Simulation summary

AsPV (C2/m) by r²SCAN -> CIE L* 76, CIE 1976 a* coordinate -2, b* (CIELAB color) -1, CIELAB chroma C* 2
YIrGa4 (Pmma) by r²SCAN -> CIE L* 80, CIE 1976 a* coordinate 1, b* (CIELAB color) -1, CIELAB chroma C* 1
Hf4PTe5 (C2/m) by r2SCAN+rVV10 -> CIE L* 73, CIE 1976 a* coordinate 0.00, b* (CIELAB color) 10, CIELAB chroma C* 10
HI2 (C2/m) by r2SCAN+rVV10 -> CIE L* 47, CIE 1976 a* coordinate 25, b* (CIELAB color) 1, CIELAB chroma C* 25